{"compound": "Mn_6 cluster on monolayer MoSe2", "system": "lowest-lying isomer found, unreacted with the support", "method": "HSE06+D3(BJ)//r2SCAN+rVV10", "remark": "the same calculation in r2SCAN+rVV10 missed its lab check; the program warned about an electronic state; its magnetic state differs between methods", "binding energy per atom relative to isolated adatoms (positive = bound) [eV]": 0.66, "Eb = (E_slab + n E_atom − E_cluster/slab)/n [eV]": 1.46}
{"compound": "Bi_3 cluster on the clean TaC(100) surface", "system": "lowest-lying isomer found, unreacted with the support", "method": "DFT (PBEsol)", "remark": "the same calculation in r2SCAN+rVV10 missed its lab check; a cluster changed between flat and heaped in this method", "binding energy per atom relative to isolated adatoms (positive = bound) [eV]": -0.26, "adatom detachment energy (one atom, final state an isolated adatom) [eV]": -0.54, "Eb = (E_slab + n E_atom − E_cluster/slab)/n [eV]": 2.97}